Simulation summary

Calculations on the etch step *OH + *OH → *O + H2O(g) (H2O forming from OH and a neighbouring OH; once the site has reacted with 2 HBr) on (110)-oriented RuO2 with a clean surface (1.18 nm² cell) with RPBE//r²SCAN+rVV10 (remark: not checked against measurements; its electronic state is in doubt; r2SCAN+rVV10's magnetism here may be an artefact; the initial surface may have a lower form) yield a reaction energy including product desorption of 1.92 eV and a ΔE_rxn (to adsorbed products) of 0.82 eV. Calculations on a surface Ti atom (bonded to 5 N, and to O of the adsorbate; 0.2 Å above the adsorbate-free surface's top heavy atom) beside intact adsorbed HCHO on clean (100)-oriented TiN surface (coverage 0.86 per nm²) with r²SCAN ΔSCF on r²SCAN+rVV10 geometries (remark: its lab check passed, but had no case like this) yield a binding energy offset of the titanium 2p3/2 photoemission peak from the substrate's own peak of 0.76 eV, an initial-state contribution to the Ti 2p3/2 core-level shift relative to the substrate peak of 0.56 eV and a final-state term of ΔEB(Ti 2p3/2) relative to the substrate peak of 0.20 eV. With HSE06 on r²SCAN geometries, we obtain for a Ga atom (bonded to 5 O at 1.84 to 2.09 Å) in amorphous phase of In-Ga-Zn-O with 3:2:1 cation stoichiometry (defect-free, quenched sample 8) (remark: such values missed their lab check; a learned potential made the glass; the sign means little, as η is near 1) a nuclear quadrupole coupling constant C_Q of ⁷¹Ga of 17.7 MHz. Calculations on Hf0.5Zr0.5O2:Ti (Pca2₁, Ti on 12.5% of cation sites) (clamped to the polar phase's (001) plane at -2% biaxial strain, in its own lowest orientation, one quasi-random Hf14Zr14Ti4O64 cell) with DFT (PBEsol) (remark: not checked against measurements) yield a computed band-gap energy (counting any defect levels) of 2.97 eV. With harmonic transition-state theory on r²SCAN+rVV10//rev-vdW-DF2, we obtain for loss of one H atom from adsorbed CH3CHCH2 to the surface, forming CH3CHCH* and H*, on Al-terminated NiAl(100) (remark: the same calculation in rev-vdW-DF2 missed its lab check on barriers) a log10 of the rate constant of the forward reaction in s⁻¹ at 200 °C of 1.5, a log10 of the rate constant of the forward reaction in s⁻¹ at 300 °C of 3.6, a log10 of the rate constant of the forward reaction in s⁻¹ at 400 °C of 5.1, a 300 °C reverse rate constant per site at unit coverages, log10(k/s⁻¹) of 3.6 and a log10 of the reactive sticking probability at 300 °C of 0.0. With r²SCAN+rVV10, we obtain for the band of the umbrella of CH3 bonded to Si (3 modes per cell) at the reacting site after the step Si-H* + SiMe3(NMe2) → Si-SiMe3* + HNMe2 on hydrogen-terminated silicon (111) with one hydrogen atom on every surface atom (1.2 nm² cell) (remark: not checked against measurements; the product may have lower forms) an integrated IR absorption intensity per cell, polarised along the surface normal of 3.1 km/mol. Calculations on an O atom (bonded to 2 Ga; to 3 Ga without the defect; 2.69 Å from the defect) at an O vacancy holding two H (charge 0; as two H on metals; the missing O was bonded to 3 Ga; nearest metals Ga at 1.9 Å, Ga at 2.3 Å, Ga at 2.7 Å, Ga at 3.0 Å and Ga at 3.3 Å) in amorphous indium gallium oxide with an atomic In:Ga ratio of 1:2 with r2SCAN meta-GGA (remark: such values missed their lab check; a learned potential made the glass; includes a lasting rearrangement of the glass; the sign means little, as η is near 1) yield an oxygen-17 quadrupolar coupling C_Q of 4.13 MHz and a quadrupole asymmetry parameter η of 0.97. With TASK on r²SCAN geometries, we obtain for 7.6×10²⁰ cm⁻³ V-doped SiC (polytype 3C, F-43m, Si-site dopant fraction 1.56%) (periodic array of neutral dopants, at the undoped r2SCAN lattice, site symmetry -42m, no spin-orbit coupling) (remark: not checked against measurements; another form is close in energy, and other methods may prefer it) a CBM weight on V of 5.2 % and an exchange splitting of the conduction band minimum (minority minus majority spin) of 0.024 eV. Calculations on the reaction Sc(N(CH3)2)3* → Sc(CH3NCH2)(N(CH3)2)2* + H* on Al/Sc-terminated Al3Sc(111) precovered with 15.3 Al per nm² (2.03 nm² cell) with harmonic transition-state theory on r²SCAN+rVV10//rev-vdW-DF2 (remark: the same calculation in rev-vdW-DF2 missed its lab check on clean surfaces' barriers; the barrier may be far too high, as the path may not begin at the reactant's lowest pose; the surface itself rearranges; only an estimate, as no saddle converged; may be too fast, as any rise to the separated fragments isn't counted) yield a log10 of the reactive sticking probability at 300 °C of 0.0. With r²SCAN + T-matrix and Boltzmann transport, we obtain for Sb on Zn's site in ZnInGaO4 in R3m (ordered model, charge +2, 1 unpaired electron, no free-carrier scattering, 1e20 defects/cm³, averaged over directions) (remark: this method missed its lab check on dopants that give free carriers; the defect's scattering is probably a little low; leaves out scattering by the defect's spin or reorientation; the real, disordered material conducts heat much less well) a lattice contribution to the thermal conductivity at 200 K of 17.7 W/mK, a lattice contribution to the thermal conductivity at 400 K of 9.83 W/mK and a lattice contribution to the thermal conductivity at 600 K of 6.96 W/mK. With rev-vdW-DF2, we obtain for the reaction Ni(EtCp)2* → Ni(cyclo[C(CHCH3)CHCHCHCH])(EtCp)* + H* on Ni/Si-terminated NiSi(111) precovered with 1.3 (EtCp) per nm² (1.54 nm² cell) (remark: this method missed its lab check on clean surfaces' barriers; any barrier to entering the layer is left out) a saddle-point energy with respect to the gaseous reactant of -1.22 eV. Calculations on the reaction cyclo[C(CHCH2)CHCHCHCH]* + O* → cyclo[C(CHCH)CHCHCHCH]* + OH* on Rh(100) with r²SCAN+rVV10//rev-vdW-DF2 (remark: not checked against measurements) yield a ΔE_rxn (species adsorbed separately) of -0.03 eV.